Computed values

At the DFT-PBE level, Al4MnOs (No. 123) shows a net magnetic moment μ of 0.33 μ_B/atom. According to DFT-PBEsol, NiPd (No. 164) (under biaxial strain of -3% in the (0001) plane) has a net magnetic moment μ of 0.46 μ_B/atom. According to DFT-PBEsol, Co2Cu (No. 123) (lattice fixed to that of Ga2Cu) has a net magnetic moment μ of 1.30 μ_B/atom. At the hybrid DFT (HSE06) level, AlLa2MnO6 (No. 123) (remark: doubtful) shows a net magnetic moment μ of 0.40 μ_B/atom. According to LAK, Co3Fe4Ni (No. 123) has a net magnetic moment μ of 2.31 μ_B/atom. At the PW91 level, VTaO4 (Cmmm) (at 5 GPa) shows a net magnetic moment μ of 0.33 μ_B/atom. According to TPSS, Co3Mg2O5 (No. 44) (remark: doubtful) has a net magnetic moment μ of 0.30 μ_B/atom. At the DFT (LDA) level, MoMnP2Br2 (P-6m2) (on the lattice of MoReP2Br2) shows a net magnetic moment μ of 0.03 μ_B/atom. According to DFT (r2SCAN), Na6Cr7O14 (R-3) has a net magnetic moment μ of 0.74 μ_B/atom. According to DFT-PBEsol, AlInMn (No. 69) has a net magnetic moment μ of 0.48 μ_B/atom. At the DFT-PBEsol level, monoclinic Cr3Te4 shows a net magnetic moment μ of 1.43 μ_B/atom. As measured, it has a saturation moment per atom of 0.857 μB (approximate, printed per Cr atom). According to DFT-PBE, BaFe2HfO6 (P4/mmm) has a net magnetic moment μ of 0.42 μ_B/atom.